Computed values

According to DFT (r2SCAN), Ru7Si2O12 (C2/c) has a V/N of 10.5 Å^3/atom.
At the DFT (PBEsol) level, Te4V5 (I4/m) shows a V/N of 19.6 Å^3/atom.